DFT results

chalcopyrite MgSiP$_{2}$, Sb substitutional on Mg (SbMg), sublattice concentration 1/16; r2SCAN50; largest on-site spin moment 0.292 Bohr magnetons
double perovskite Ca2FeOsO6 [P21/c]; HISS; largest on-site spin moment 4.229 Bohr magnetons